With GGA-PBEsol, we obtain for MnFeP2 (Pmn21) a total magnetic moment per atom of 0.22 μB per atom.